Simulation summary

Compound  Symmetry  Case  Method  ¹⁷O NQCC [MHz]  ∫(ρ↑ − ρ↓) dV over the atom's Voronoi cell [electrons]
monoclinic HfO2  P21/c  interstitial Ru, charge +1, spin 1/2, about Ci symmetry, nucleus: O with 1 Ru at 2.06 Å and 3 Hf at 2.10 to 2.20 Å, 2.06 Å from the atom with the most spin, mean of 2 alike  r²SCAN on HSE06 geometries  -3.20  0.013